Task: estimate the transition-state theory on HSE06-D3(BJ)//r²SCAN+rVV10 result for HfCl4 adsorbed on a full inhibitor layer of trimethoxy(phenyl)silane (bound by SiPh(OMe)3 + H* → SiC8H11O2* + CH4O; 2.1 per nm²), less one molecule per cell, on amorphous SiO2 with 4.1×10¹⁴ OH/cm² (1.45 nm² cell) (remark: not checked against measurements; one patch of a glass that a learned potential made; the reference layer relaxed to a lower form; the slab has a lower form; with estimated vibrations).
Answer: Arrhenius activation energy for molecular desorption (250 °C) 1.49 eV, common logarithm of k_des in s⁻¹ for the molecularly adsorbed species leaving intact at 150 °C -0.2, common logarithm of k_des in s⁻¹ for the molecularly adsorbed species leaving intact at 250 °C 3.2 and common logarithm of k_des in s⁻¹ for the molecularly adsorbed species leaving intact at 350 °C 5.5